Simulation summary

Q: What does transition-state theory on HSE06-D3(BJ)//r2SCAN+rVV10 give for the reaction SiH3* → SiH* + H2(g) (elimination from an adsorbed fragment; the group's H leaves with one of its own H atoms) at the two atoms of one dimer (Si-SiH3 and Si-H) on otherwise H-covered Si(001)-2×1 (2.36 nm² cell) (remark: not checked against measurements)?
A: The decadic logarithm of the kinetic constant for passing over the barrier, k in s⁻¹, at 400 °C is -2.2, the decadic logarithm of the kinetic constant for passing over the barrier, k in s⁻¹, at 600 °C is 1.4, the decadic logarithm of the kinetic constant for passing over the barrier, k in s⁻¹, at 800 °C is 3.6 and the decadic logarithm of the kinetic constant for passing over the barrier, k in s⁻¹, at 1000 °C is 5.1.

Q: What does transition-state theory on r2SCAN+rVV10 give for the etch step (*O)2SiF(OH) + HF(g) + H2O(g) → (*O)SiF2(OH) + *OH + H2O(g) (HF breaking the Si-O back bond, with H2O as the proton's relay) on amorphous SiO2 surface bearing 4.1 OH per square nanometre (starting geometry around one Si atom: Si-F bond of 1.59 Å, Si-O bonds of 1.59, 1.61 and 1.63 Å, in a cell of 1.45 nm²) (remark: this method missed its lab check on barriers; one patch of a glass that a learned potential made; one site of one small amorphous model; the products lie above the transition state; the reference surface relaxed to a lower form; the surface is metastable, as it has a lower form)?
A: The log10 of the kinetic constant in s⁻¹ for going from an intermediate over the transition state at 25 °C is 6.4, the log10 of the kinetic constant in s⁻¹ for going from an intermediate over the transition state at 250 °C is 9.8 and the log10 of the kinetic constant in s⁻¹ for going from an intermediate over the transition state at 600 °C is 11.7.

Q: What does transition-state theory on r2SCAN+rVV10 give for the reaction GeH4(g) → GeH3* + H* (dissociative adsorption) at the two atoms of one dimer (bare Si and bare Si) on clean (2×1)-reconstructed Si0.5Ge0.5(001) under −2.0% epitaxial strain, matched to Si (in-plane supercell area 2.36 nm²) (remark: this method missed its lab check on barriers; one random arrangement of the alloy)?
A: The log10 of the rate constant in s⁻¹ from the adsorbed state at 800 °C is 10.0 and the log10 of the rate constant in s⁻¹ from the adsorbed state at 1000 °C is 10.4.